DFT results

Q: What does r2SCAN meta-GGA give for Zr5Sb3N (space group P6_3/mcm, no. 193)?
A: The rigidity modulus is 66 GPa and the elastic modulus (E) is 169 GPa.

Task: estimate the r2SCAN+rVV10 result for PtGeS (space group Pca21).
Answer: rigidity modulus 88 GPa and elastic modulus (E) 222 GPa

Task: estimate the r2SCAN meta-GGA result for Ca2FeO3Cl (space group P4/nmm, no. 129).
Answer: rigidity modulus 44 GPa and elastic modulus (E) 108 GPa

Task: estimate the HSE06 hybrid DFT result for Ag2BeSiSe4 (space group I-4, no. 82).
Answer: theoretical minimum vertical gap between the valence and conduction bands 2.44 eV and theoretical E_gap with SO coupling 2.39 eV

Task: estimate the r2SCAN+rVV10 result for Rb2Sn2O3 (rubidium tin oxide) (space group Pnma, no. 62).
Answer: E_form -1.6 eV per atom

Task: estimate the r2SCAN meta-GGA result for the (100) surface of BaSr3O4 (space group Pm-3m).
Answer: specific surface energy 0.5 J/m^2

Q: What does r2SCAN meta-GGA give for ordered Ba0.5Ca0.5Ga2O4 (space group P-31m, no. 162)?
A: The E_form is -2.5 eV per atom.

Task: estimate the r2SCAN meta-GGA result for GaSiO3 (space group P-31m).
Answer: average volume per atom 11 Å3/atom

Q: What does r2SCAN meta-GGA give for Li2Si3O7 (space group Pbcm)?
A: The D_calc is 2.44 g/cm^3, the energy relative to competing phases is 1 meV per atom and the crystal binding energy relative to isolated atoms is 5.97 eV per atom.

Task: estimate the r2SCAN+rVV10 result for ordered Hg0.75Zn0.25Te (space group I-42m, no. 121).
Answer: E_form -0.2 eV per atom

Task: estimate the r2SCAN meta-GGA result for CuZn2AlSe4 (copper zinc aluminum selenide) (space group I-4, no. 82).
Answer: rigidity modulus 31 GPa and elastic modulus (E) 80 GPa

Q: What does r2SCAN+rVV10 give for Na2In2GeSe6 (space group Cc)?
A: The net magnetization is 0.0 μB/atom.

Q: What does Meep, on r2SCAN+U with the gap of HSE06 give for PbCu6O2(SeO3)2Cl5 (space group C2/m)?
A: The wire-grid PER at 193 nm is 16.6 dB and the TM transmittance of the wire-grid polarizer at 193 nm is 42 %.

Q: What does r2SCAN+rVV10 give for Ac3SnSe2 (actinium tin selenide) (space group P-3m1, no. 164)?
A: The E_form is -1.7 eV per atom.

Q: What does r2SCAN meta-GGA give for K2C2O4 (space group Pbam, no. 55)?
A: The net magnetization is 0.0 μB/atom.

Q: What does isotropic Eliashberg theory in r2SCAN give for MgTi2N3 (magnesium titanium nitride) (space group P-3m1, no. 164)?
A: The isotropic Eliashberg Tc is 12.1 K.

Q: What does r2SCAN+rVV10 give for β-NaFeO2-type MgSnN2(010) surface?
A: The specific surface energy is 1.9 J/m^2.

Task: estimate the r2SCAN+DMFT at 600 K with J = 0.9 eV and a fixed double counting result for MnRuGe (space group C2/m) (j: 0.9, double counting: fixed, bands: r2scan, kelvin: 600).
Answer: relative resistivity variation (assumed scattering rate 1/τ → 0.1/τ) 7 %, paramagnetic-state power factor at 600 K from dynamical mean-field theory 0.1 μW/(cm K²) and κel (DMFT, PM phase, T = 600 K) 10.0 W m⁻¹ K⁻¹

Task: estimate the r2SCAN, from the optical spectrum result for intermetallic HfNi12Zn3 (space group Im-3m, no. 229).
Answer: Drude plasma energy ħω_p 4.00 eV

Q: What does r2SCAN meta-GGA give for Ba5Sb3O (space group I4/mcm, no. 140)?
A: The largest site-resolved magnetic moment is 0.24 Bohr magnetons, the saturation magnetisation μ_0M_s is 0.00 T and the lowest energy among non-FM spin configurations, referenced to FM is -6 meV per magnetic atom.

Q: What does r2SCAN meta-GGA give for chalcopyrite MgSiAs2?
A: The bulk modulus K is 66 GPa.

Task: estimate the DFT (PBEsol) result for V2AlB6 (vanadium aluminum boride) (space group P6/mmm, no. 191).
Answer: E_form -0.5 eV per atom

Task: estimate the derived from AMSET without the carriers' screening of phonons (r2SCAN's bands fitted to HSE06's, with spin-orbit coupling), and from the phonons' Boltzmann equation (r2SCAN+rVV10) result for NbSe2I2 (space group C2/m, no. 12).
Answer: ZT_max (p-type, T = 600 K, κph scaled from 300 K) 0.228

Q: What does perturbation theory (r2SCAN) give for PbSb2Te4 (space group R-3m, no. 166)?
A: The electronic dielectric constant supplied to AMSET is 31.4.